According to PET-MAD-S 1.6 (machine-learned potential), the (100) surface of BaCaGe [Pnma] (8.5 Å film) has an E_surf of 0.9 J m-2.
At the DFT (PBEsol) level, a (110)-oriented Ge2SbTe4 surface [C2/m] (film thickness 7.8 Å) shows an E_surf of 0.3 J m-2.
According to HSE06 hybrid DFT, a (010)-oriented zinc metasilicate surface [Pnc2] (film thickness 3.6 Å) has an E_surf of 1.0 J m-2.
According to r2SCAN+rVV10, a (101)-oriented Zr5NiZn4 surface [P4/mmm] (film thickness 9.6 Å) has an E_surf of 2.1 J m-2.
According to r2SCAN meta-GGA, a (100)-oriented Au5Cu4Ga2 surface [C2/m] (film thickness 8.5 Å) has an E_surf of 1.2 J m-2.
According to HISS, a (100)-oriented NaAlSe2 surface [I4/mcm] (film thickness 3.8 Å) (remark: doubtful: it includes the strain energy of another functional's geometry) has an E_surf of 0.2 J m-2.
At the r2SCAN meta-GGA level, the (100) surface of Sn4GeSe5 [I4] (13.9 Å film) shows an E_surf of 0.2 J m-2.
According to r2SCAN+rVV10, the (010) surface of TiSi [Cmmm] (8.3 Å film) (remark: doubtful: it includes the strain energy of another functional's geometry) has an E_surf of 1.4 J m-2.
At the r2SCAN+SOC level, a (001)-oriented RuPt2 surface [I4/mmm] (film thickness 17.5 Å) shows an E_surf of 1.8 J m-2.
At the r2SCAN meta-GGA level, a (001)-oriented NaCl-type dysprosium monoselenide surface (film thickness 11.5 Å) shows an E_surf of 0.5 J m-2.
At the DFT (PBEsol) level, a (110)-oriented Mn2FeSn surface [F-43m] (film thickness 6.3 Å) shows an E_surf of 2.1 J m-2.
At the rMS-RPBEl level, a (0001)-oriented Ca3Mg4 surface [P63/m] (film thickness 10.9 Å) (remark: doubtful: it includes the strain energy of another functional's geometry) shows an E_surf of 0.5 J m-2.
According to HSE06 hybrid DFT, the (001) surface of GaAl4N5 [Immm] (21.7 Å film) has an E_surf of 3.4 J m-2.
According to DFT (PBEsol), the (100) surface of In4GaP2As3 [C2] (18.7 Å film) has an E_surf of 0.8 J m-2.
According to EAM (force field), a (110)-oriented FeCoAl2 surface [Fm-3m] (film thickness 4.0 Å) has an E_surf of 1.2 J m-2.
According to DFT (PBEsol), the (110) surface of IrNiSi [F-43m] (7.7 Å film) has an E_surf of 2.3 J m-2.